Calculated properties

Au/Pd(100) grown at −2% strain, 320 K and 0.15 ML s⁻¹; PBE hop and exchange barriers with kinetic Monte Carlo; atoms swapped into the seed: 0.0 %